Within r2SCAN+rVV10, a substrate-free Hf₀.₅Zr₀.₅O₂ film 16 cation layers thick, cut parallel to the (1̄01) plane of the monoclinic P21/c crystal (Hf and Zr in alternate planes, bare) (remark: not checked against measurements) is found to have a mean QTAIM charge of the cations in cation plane 1 from the surface (top and bottom averaged) of 2.59 e, a mean QTAIM charge of the cations in cation plane 2 from the surface (top and bottom averaged) of 2.66 e, a mean QTAIM charge of the cations in cation plane 3 from the surface (top and bottom averaged) of 2.66 e, a mean QTAIM charge of the cations in cation plane 4 from the surface (top and bottom averaged) of 2.67 e, a mean QTAIM charge of the cations in cation plane 5 from the surface (top and bottom averaged) of 2.66 e and a mean QTAIM charge of the cations in cation plane 6 from the surface (top and bottom averaged) of 2.66 e.

Within r2SCAN+rVV10, a substrate-free ZrO₂ film 2 cation layers thick, cut parallel to the (010) plane of the monoclinic P21/c crystal (bare) (remark: not checked against measurements; it may have no barrier to the lower form; only metastable) is found to have a ⟨q_Bader⟩ of cations in cation layer 1 (numbered from the higher-E_vac side) of 2.59 e and a ⟨q_Bader⟩ of cations in cation layer 2 (numbered from the higher-E_vac side) of 2.56 e.